Calculated properties

Calculations on a (103)-oriented surface of Co2UB2 (#139) (spin-unpolarized) with PBEsol yield an E_surf of 2.41 J/m^2. Calculations on a (110)-oriented surface of AgSr2O3 (#71) with r2SCAN yield an E_vac − E_VBM of 4.03 eV. Calculations on a (100)-oriented surface of SnCaCs2Br6 (#14) with r2SCAN+rVV10 yield an E_surf of 0.20 J/m^2. Calculations on ZrTaN (P4/nmm) (no spin) with r2SCAN yield a theoretical energy band gap of 0.00 eV. With HSE06, we obtain for HfCu2K2Te4 (#12) a theoretical energy band gap of 0.11 eV. With r2SCAN+rVV10, we obtain for a (01-18)-oriented surface of Mo2CdMgSr2Ba2O12 (#148) an E_surf of 1.25 J/m^2. Calculations on W2Mg5N7 (#2) with r2SCAN yield a magnetization M of 0.00 μB per atom. Calculations on Ag14Li3HBr18 (#157) with HSE06 yield a theoretical energy band gap of 2.52 eV. With r2SCAN, we obtain for In3Rh2As (#42) a D_calc of 9.21 g cm⁻³, an atomisation energy per atom of 3.85 eV per atom and an electronic density of states at the Fermi level N(EF) of 0.414 per eV per atom. With HSE06, we obtain for Ca4Sr4Ba4H5F19 (#111) a theoretical energy band gap of 4.84 eV. With r2SCAN+rVV10, we obtain for Y2LaO4 (#166) a D_calc of 6.21 g cm⁻³, an energy relative to competing phases of 91 meV atom⁻¹, an atomisation energy per atom of 7.08 eV per atom and an electronic density of states at the Fermi level N(EF) of 0.23 per eV per atom. With GW (G0W0@r2SCAN), we obtain for NiAs-type MgSe (P63/mmc) (start: r²SCAN) a theoretical energy band gap of 4.15 eV. Measurements on MgSe (zinc blende, F-43m) find a band gap of 4.05 eV (300 K). Calculations on LuRbSe2 (#166) (spin-unpolarized) with r2SCAN yield a theoretical minimum vertical gap between the valence and conduction bands of 3.17 eV. Calculations on HfK2GeO5 (#63) with HSE06 yield a theoretical minimum vertical gap between the valence and conduction bands of 5.71 eV. Calculations on Cu3BSe3 (#62) with HSE06+D3 yield a magnetization M of 0.00 μB per atom. Calculations on Mg3Cu4TeO8 (#12) with HSE06 yield a theoretical E_gap with SO coupling of 1.69 eV, a D_calc of 5.05 g cm⁻³ and an energy relative to competing phases of 44 meV atom⁻¹. Calculations on a (11-1)-oriented surface of Al3GaOs2 (#5) with r2SCAN (remark: may be polar) yield an E_surf of 2.21 J/m^2. With r2SCAN+rVV10, we obtain for LiGdHg7Cd7Te8Se8 (P1) a ΔHf of -0.53 eV per atom. With LDA, we obtain for Ti2HfMg2CN4 (#160) a magnetization M of 0.00 μB per atom. With r2SCAN, we obtain for a (0001)-oriented surface of Al2TmGe2 (#164) an E_surf of 0.83 J/m^2. Calculations on the (110) surface of Mo4N3 (Imm2) with r2SCAN+rVV10 yield an E_surf of 2.90 J/m^2. With r2SCAN, we obtain for a neutral Te vacancy in Ca4SiTe2 (#122) (Te-rich chemical potentials) a defect formation energy of 4.24 eV. Calculations on La16Ni8O33 (I-4) with r2SCAN yield a D_calc of 7.06 g cm⁻³, an energy relative to competing phases of 11 meV atom⁻¹, an atomisation energy per atom of 6.34 eV per atom and an electronic density of states at the Fermi level N(EF) of 0.01 per eV per atom. Calculations on Ir2PbSn3Ge2 (P21) with r2SCAN yield a D_calc of 10.61 g cm⁻³, an energy relative to competing phases of 125 meV atom⁻¹, an atomisation energy per atom of 4.42 eV per atom and an electronic density of states at the Fermi level N(EF) of 0.49 per eV per atom. With r2SCAN, we obtain for Zr5Sc2GeSe14 (#2) a particle elongation (Gibbs–Wulff construction) of 1.07, a flatness of the Wulff polyhedron of 6.49 and a percentage area of the main crystallographic form in the equilibrium habit of 77 %. With r2SCAN, we obtain for CoTe3 (#204) a mean atomic volume of 26.7 A^3/atom. With HSE06, we obtain for Ga2Zn7Ge3O16 (#3) a theoretical energy band gap of 3.72 eV. With r2SCAN, we obtain for AuCuHf (#129) a ΔHf of -0.33 eV per atom. Calculations on a (111)-oriented surface of Ga2Pd6B (#225) with PBEsol yield a workfunction of 5.11 eV. Calculations on Ca2MgPd13Si2 (I4mm) with r2SCAN yield a magnetization M of 0.00 μB per atom. Calculations on AlCuP2Se6 (#146) with r2SCAN+D4 yield a bulk modulus B0 of 30 GPa. With HSE06, we obtain for InGa2Se3 (P-31m) a theoretical minimum vertical gap between the valence and conduction bands of 1.08 eV and a theoretical E_gap with SO coupling of 1.05 eV.